DFT results

dinickel silicide (Pnma), one Br atom captured by the Si monovacancy by PBEsol on rescaled r2SCAN geometries (remark: not checked against measurements; the whole cell distorts with the interstitial, so it may depend much on the cell's size; the small cell strains the interstitial, raising its energy) -> log10 of the vacancies per host atom needed to trap half of the Br (100 °C) -71.5, log10 of the vacancies per host atom needed to trap half of the Br (400 °C) -39.6, log10 of the vacancies per host atom needed to trap half of the Br (800 °C) -24.9
amorphous ZrSiO4, one Kr atom by r2SCAN on r2SCAN+rVV10 geometries (remark: not checked against measurements; a learned potential made the glass; in some cells what the saddle joins is unconfirmed) -> barrier to permeation (highest point of the easiest path through the glass, relative to the free gas, median over 5 cells) 3.57 eV, barrier to diffusion (highest point of the easiest path through the glass, relative to the lowest site, median over 5 cells) 3.11 eV
H-covered AlN(0001), neutral Sc atom on Al's site, H on three top atoms in four, 1.00 nm² cell by r2SCAN+rVV10 (remark: includes a rearrangement of the surface) -> mean length of the Sc atom's bonds to the host (in the top atomic layer (a covered site)) 2.09 Å, mean length of the Sc atom's bonds to the host (in the top atomic layer (a threefold site)) 2.07 Å, mean length of the Sc atom's bonds to the host (in the third atomic layer) 2.06 Å, mean length of the Sc atom's bonds to the host (in the fifth atomic layer) 2.06 Å
VSi2 (P6222), randomly placed Si vacancies, 3.2 per 100 lattice sites, or 5% of the Si sites, begun with parallel moments by r2SCAN on PBEsol geometries (remark: some moments ended antiparallel, which may not be the lowest order; this functional tends to overestimate metals' moments) -> mean size of an atom's magnetic moment 0.02 μB, largest size of an atom's magnetic moment 0.80 μB
Si(110), with one H on each top Si atom, etch step (*Si)(*SiH)2Si• + COF2(g) → (*Si)(*SiH)2SiF + COF(g) (the dangling bond taking F from COF2), 1.25 nm² cell by r2SCAN+rVV10 (remark: not checked against measurements) -> adsorption energy before reaction (negative if bound) -0.20 eV, reaction energy (from the separated reactants to the separated products) -0.51 eV, reaction energy (from the separated reactants to the adsorbed products, before desorption) -0.70 eV, desorption energy of the gaseous product 0.19 eV
antipolar Pbca phase of ZrO2 with Ca and Nb substituted on 6.25% and 12.5% of the cation sites, respectively, σ = 0, single SQS configuration, Zr26Nb4Ca2O64 by LDA (remark: not checked against measurements) -> shortest edge of the pseudocubic cell 4.979 Å, middle edge of the pseudocubic cell 5.030 Å, longest edge of the pseudocubic cell 5.207 Å
the gas-phase dissociative ionization e⁻ + Zr(OMe)3(OSiMe3) → Zr(OMe)2(OSiMe3)⁺ (rearranged) + OCH3 + 2 e⁻ by r2SCAN-D4//ωB97X-D3(BJ) (remark: not checked against measurements) -> thermochemical threshold energy at 0 K 10.29 eV
(110) face of bare tungsten, ordered monolayer of the thiol C11H25NS (R-SH → RS* + ½ H2, R = 11-aminoundecyl), packing density 3.54 molecules/nm², 1 per supercell by optB88-vdW on rev-vdW-DF2 geometries (remark: not checked against measurements; noisy by about 0.05 eV) -> work function of the uncoated surface 5.06 eV